Within optB88-vdW//rev-vdW-DF2, SiC/RuAl(100) (Al-terminated) (remark: the same calculation in rev-vdW-DF2 missed its lab check) is found to have an E_f [CH₄(g)/SiH₄(g)/H₂(g) reference] of 2.32 eV.
Within rev-vdW-DF2, Cu(C₂H₄) adsorbate on the aluminum-terminated (001) face of θ-CuAl₂ (remark: this method missed its lab check; some starts fell apart, so it may be short-lived) is found to have a formation energy E_f with respect to solid copper and gaseous CH₄ and H₂ of 1.75 eV.
Ni(CH3C(O)CHC(CH2)O)(acac) adsorbed on Ni(111) (acac: acetylacetonate) was studied in RPBE//rev-vdW-DF2 (remark: the same calculation in rev-vdW-DF2 missed its lab check), where its formation energy taking Ni(s), CH₄(g), H₂O(g) and H₂(g) as the reference states equals 14.50 eV.
Within RPBE//rev-vdW-DF2, TiCp adsorbed on Si-terminated TiSi(210) (axes b < c < a) (remark: the same calculation in rev-vdW-DF2 missed its lab check) is found to have a formation energy E_f with respect to solid titanium and gaseous CH₄ and H₂ of 5.50 eV.
Within optB88-vdW//rev-vdW-DF2, adsorbed Ni(CO)₃ on the Ni-terminated (100) surface of δ-Ni₂Si (axis convention b < a < c) (remark: the same calculation in rev-vdW-DF2 missed its lab check) is found to have a formation energy taking Ni(s), CH₄(g), H₂O(g) and H₂(g) as the reference states of 3.12 eV.
Ta(NH)Br5 adsorbed on N-terminated ε-TaN(10-11) was studied in r²SCAN+rVV10//rev-vdW-DF2 (remark: the same calculation in rev-vdW-DF2 missed its lab check; some starts fell apart, so it may be short-lived), where its formation energy taking Ta(s), HBr(g), NH₃(g) and H₂(g) as the reference states equals -9.27 eV.
Within RPBE//rev-vdW-DF2, PH adsorbate on Si-terminated RhSi(011) with the MnP structure (lattice axes b < a < c) (remark: the same calculation in rev-vdW-DF2 missed its lab check) is found to have a formation energy (reference species: PH₃(g), H₂(g)) of -0.57 eV.
Within r²SCAN, V_O near the HfO₂/Si(001) interface (0.3 Å into the amorphous HfO2 from interface 1, the upper (001) face of Si against HfO2, at a site bonded to 1 Hf + 2 Si, Fermi level at the VBM of Si, against O2 molecules) (remark: one site in one model; not checked against measurements) is found to have a formation energy for a defect charge of +1 of 5.69 eV.
Within HSE, the nitrogen-on-oxygen substitutional defect in amorphous indium-gallium-zinc oxide (In:Ga:Zn molar ratio of 5:1:6) (at an O site originally bonded to Ga at 1.83 Å, Zn at 1.90 Å, In at 2.20 Å, Fermi level at the conduction band minimum, against ½N2 and ½O2) (remark: a learned potential made the glass; not checked against measurements, and a related check on crystals missed; one site in one model) is found to have an energy of formation for charge state +1 of 4.38 eV and an energy of formation for charge state -1 of 4.39 eV.
Within rev-vdW-DF2, CH2CC adsorbed on Ru(0001) precovered with 3.9 CN per nm² (1.02 nm² cell) (remark: this method missed its lab check on clean surfaces; the layer rearranges into a higher form than its reference, and a lower one may exist) is found to have a formation energy (reference species: CH₄(g), H₂(g)) of 3.43 eV and a change in adsorbate binding energy from the clean surface (positive = weakened, negative = strengthened) of 0.44 eV.
Within r²SCAN+rVV10//rev-vdW-DF2, surface-bound Al(N(CH₃)₂) on NiAl (110), Al/Ni-terminated (remark: the same calculation in rev-vdW-DF2 missed its lab check) is found to have a formation energy taking Al(s), CH₄(g), NH₃(g) and H₂(g) as the reference states of 0.75 eV.
an O vacancy near the interface of orthorhombic Hf₀.₅Zr₀.₅O₂(100) on amorphous SiO₂ (4.4 Å into the amorphous SiO2 from interface 1, at a site bonded to 2 Si, Fermi level at the VBM of orthorhombic Hf0.5Zr0.5O2, against O2 molecules) was studied in HSE (remark: one site in one model; not converged with the cell's size; not checked against measurements), where its formation energy for a defect charge of +2 equals -2.56 eV.
Within r²SCAN+rVV10//rev-vdW-DF2, the SiHCl₂–TiSi₂(131) adsorption system (Strukturbericht C54 substrate, Si/Ti termination, Miller indices in the a < b < c setting) (remark: the same calculation in rev-vdW-DF2 missed its lab check; some starts fell apart, so it may be short-lived) is found to have an E_f [HCl(g)/SiH₄(g)/H₂(g) reference] of -3.55 eV.
Within HSE, oxygen vacancy near the a-HfO₂/a-Al₂O₃ interface (3.1 Å into the amorphous Al2O3 from interface 2, at a site bonded to 3 Al, Fermi level at the VBM of amorphous HfO2, against O2 molecules) (remark: one site in one model; the defect moves or rebonds away from this site; not converged with the cell's size; a lower structure may be missing; not checked against measurements) is found to have a formation energy for a defect charge of +2 of -1.67 eV.
Within rev-vdW-DF2, AlH/Al₃Ti(110) (Al-terminated) (remark: this method missed its lab check) is found to have a formation energy relative to Al(s) and H₂(g) of -0.16 eV.
adsorbed SiHI₂ on the Ni/Si-terminated (111) surface of NiSi at a cyclopentadienyl precoverage of 1.9 nm⁻² (1.54 nm² cell) was studied in RPBE//rev-vdW-DF2 (remark: the same calculation in rev-vdW-DF2 missed its lab check on clean surfaces), where its E_f [HI(g)/SiH₄(g)/H₂(g) reference] equals -1.71 eV.
Within r²SCAN+rVV10//rev-vdW-DF2, CH₃CH₂CH₂ adsorbed on the Mo(111) surface (remark: the same calculation in rev-vdW-DF2 missed its lab check) is found to have a formation energy (reference species: CH₄(g), H₂(g)) of 1.17 eV.
the Cl-for-O substitution in amorphous Ga-Zn oxide with 1 Ga to every 1 Zn (at an O site originally bonded to Ga at 1.79 Å, Zn at 1.90 Å, Zn at 1.95 Å, Fermi level at the conduction band minimum, against ½Cl2 and ½O2) was studied in HSE06 (relaxed in HSE06) (remark: a learned potential made the glass; not checked against measurements; one site in one model), where its energy of formation for charge state +1 equals 2.36 eV.
the N-for-O substitution in amorphous In-Ga oxide with 1 In to every 1 Ga (at an O site originally bonded to Ga at 2.02 Å, In at 2.09 Å, In at 2.17 Å, In at 2.33 Å, Fermi level at the conduction band minimum, against ½N2 and ½O2) was studied in DD-PBE0 (remark: a learned potential made the glass; not checked against measurements, and a related check on crystals missed; one site in one model), where its energy of formation for charge state +1 equals 6.45 eV and its energy of formation for charge state -1 equals 2.69 eV.
Within HISS, interstitial hydrogen near the interfaces of a Hf₀.₅Zr₀.₅O₂/SiO₂ bilayer dielectric on Si(001) (2.0 Å into the amorphous Hf0.5Zr0.5O2 from interface 3, the second interface of SiO2 with Hf0.5Zr0.5O2, bonded to 1 O at charge +1, bonded to 1 Hf + 1 Zr at charge -1, Fermi level at the VBM of Si, against H2 molecules) (remark: one site in one model; not checked against measurements) is found to have a formation energy for a defect charge of +1 of -0.25 eV.
Within DD-PBE0, oxygen interstitial (O_i) in amorphous In-Ga oxide with In:Ga = 1:2 (at a site where it rests at charge 0 as a peroxide ion, with O bonded to Ga at 1.90 Å, Ga at 1.97 Å, and O bonded to In at 2.15 Å, In at 2.26 Å, Fermi level at the conduction band minimum, against ½O2) (remark: a learned potential made the glass; not checked against measurements, and a related check on crystals missed; one site in one model) is found to have an energy of formation for charge state 0 of 1.12 eV and an energy of formation for charge state -2 of -2.24 eV.
Within HSE, In_Hf defect near the interface between amorphous HfO₂ and the amorphous InGaZn₄O₇ beneath it (1.1 Å into the amorphous HfO2 from interface 1, at a site bonded to 7 O, Fermi level at the VBM of amorphous InGaZn4O7, against tetragonal In and hcp Hf) (remark: one site in one model; a hybrid's energy for a metal is a doubtful reference; not checked against measurements) is found to have a formation energy for a defect charge of 0 of 8.29 eV and a formation energy for a defect charge of -1 of 8.81 eV.
CH₃N(CH)CH₃ adsorbed on the W(110) surface was studied in optB88-vdW//rev-vdW-DF2 (remark: the same calculation in rev-vdW-DF2 missed its lab check), where its E_f [CH₄(g)/NH₃(g)/H₂(g) reference] equals 1.57 eV.
the N-for-O substitution in amorphous Ga-Zn oxide with 1 Ga to every 5 Zn (at an O site originally bonded to Zn at 1.93 Å, Zn at 1.95 Å, Zn at 1.95 Å, Zn at 2.02 Å, Fermi level at the conduction band minimum, against ½N2 and ½O2) was studied in HISS (remark: a learned potential made the glass; not checked against measurements, and a related check on crystals missed; one site in one model), where its energy of formation for charge state +1 equals 6.90 eV and its energy of formation for charge state -1 equals 3.41 eV.